formula	system	theory	remark	result
perovskite SrTiO3 with 1 Hf for Ti in 4 formula units	(001) film at -2% biaxial strain, space group P4, pseudocubic axes a ≤ b, single domain at 0 K and fixed strain	LDA	the same calculation in r2SCAN+rVV10 missed its lab check; for one orientation of the dopants; the cell is polar, so this may be a frozen ferroelectric's response; omits the quantum motion that keeps real SrTiO3 non-polar	permittivity between fields of ±1 MV/cm (normal to the film) 43.1; polarization induced by 1 MV/cm (normal to the film, in the stiffer sense) 3.46 μC/cm²; energy density stored at 1 MV/cm (normal to the film, in the stiffer sense) 1.70 J/cm³
diamond (carbon)	interstitial silicon, charge state -1, 1 unpaired electron, free-carrier scattering neglected, defect concentration 1 × 10²⁰ cm⁻³, T = 300 K, RTA	PBEsol (partly with r2SCAN force constants) + T-matrix and Boltzmann transport	the same calculation in r2SCAN missed its lab check on dopants that give free carriers; leaves out scattering by the defect's spin or reorientation; from a small supercell, whose images affect the defect strongly	phonon frequency (below which 50% of the heat is carried) 5.8 THz; phonon mean free path (below which 50% of the heat is carried) 570 nm
the gas-phase dissociative electron attachment e⁻ + LaCl3(NCMe) → LaCl2(NCMe) + Cl⁻	NCMe: acetonitrile	ωB97M-V//ωB97X-D3(BJ)	not checked against measurements	thermochemical threshold energy at 0 K 1.54 eV
elementary step Mo(cyclo[CCHCHCHCHCH])(C₆H₆)* → Mo(C₆H₆)* + cyclo[CCHCHCHCHCH]* over Mo₃Si(110) with Si termination	-	rev-vdW-DF2	-	Mo-C distance in the transition state (breaking bond) 3.04 Å; magnitude of the transition state's imaginary frequency (rigid slab) 91 cm-1; net Bader charge on the adsorbate in the transition state -0.29 e; zero-point correction to the forward barrier -0.02 eV
N on O's site in amorphous In-Ga-Zn oxide (In:Ga:Zn = 3:1:2)	at an O site originally bonded to Ga at 1.88 Å, Zn at 1.98 Å, In at 2.11 Å, In at 2.27 Å, Fermi level at the conduction band minimum, against ½N2 and ½O2	DD-PBE0	a learned potential made the glass; not checked against measurements, and a related check on crystals missed; a single hole may be bound too weakly; one site in one model; may include the glass's own relaxation; a lower form of another sort isn't counted	formation energy (charge 0) 4.87 eV
H-covered 4H-SiC(0001̄) with bilayer steps, apart from the reacting sites	reaction SiCl4(g) → SiCl3* + Cl* (dissociative adsorption; SiCl3 goes to the C atom and Cl to the Si atom) at an atom of a step's edge and the lower terrace's nearest (bare Si and bare C), lateral cell area of 2.62 nm²	r2SCAN+rVV10	-	Si-C distance at the transition state (a bond that the reaction forms) 4.00 Å; Cl-Si distance at the transition state (a bond that the reaction forms) 2.40 Å; Si-Cl distance at the transition state (a bond that the reaction breaks) 2.17 Å; lower bound on the transition state's imaginary frequency 69 cm-1
amorphous HfSiO4	one N2 molecule, at one cell's bottleneck, in a ring of 2 Hf, 6 Si and 8 O atoms, centred 1.5 Å from the nearest atom of the undisturbed glass, closest contact N to O 2.46 Å, at the transition state	r2SCAN+rVV10	a learned potential made the glass; bonds of the glass change	Bader charge of the molecule -0.03 e; bond length in the molecule 1.113 Å; largest displacement of an atom of the glass 1.26 Å; strain energy of the glass 0.61 eV; strain energy that stays once the gas is removed 0.26 eV
amorphous Si3N4 with 4.3 NH2 and 4.3 NH per nm²	reaction N-H* + HfCl4 → N-HfCl3* + HCl, 1.16 nm² cell	ωB97M-V//r2SCAN+rVV10	not checked against measurements; its edge-sharing tetrahedra may be unusually reactive; one patch of a glass that a learned potential made; the slab has a lower form	reaction energy (from the separated reactants to the adsorbed products) -1.36 eV; reaction energy (from the separated reactants to the separated products) -0.99 eV; desorption energy of the gaseous product 0.37 eV
gaseous Co(CH3O)(CO)2	-	ωB97M-V//ωB97X-D3(BJ)	-	ground-state spin multiplicity 3
gas-phase reaction Al(hfac)3 + H2O → Al(OH)(hfac)2 + Hhfac	hfac: hexafluoroacetylacetonato	ωB97M(2)//PBE0-D3(BJ)	not checked against measurements; the saddle lies below the separated products; the barrier from the reactants' complex may be much higher	activation enthalpy at 298 K (one step, from separated reactants) 91.3 kJ/mol
ZnCl(OH₂)⁺ + Cl + 2e⁻ channel in electron ionization of gaseous ZnCl₂(OH₂)	-	B2GP-PLYP-D3(BJ)//ωB97X-D3(BJ)	not checked against measurements	thermochemical threshold energy at 0 K 11.23 eV
bare Ru(0001)	reaction C5H7O2* + NH3 → Hacac + NH2* at a full inhibitor layer of acetylacetone (enol) (bound by Hacac → C5H7O2* + ½ H2; 2.5 per nm²), 1.57 nm² cell, gas at 10 Pa	transition-state theory on r2SCAN+rVV10	this method missed its lab check on layers' densities and losses; a higher saddle may lie on the way	Arrhenius activation energy of the reaction from the adsorbed state (250 °C) 1.36 eV; log10 of the prefactor of the reaction from the adsorbed state in s⁻¹ (250 °C) 13.7; log10 of the rate constant of the reaction from the adsorbed state in s⁻¹ (250 °C) 0.6; log10 of the reverse rate constant in s⁻¹ (250 °C) 6.4; log10 of the reaction probability per collision (250 °C) -9.8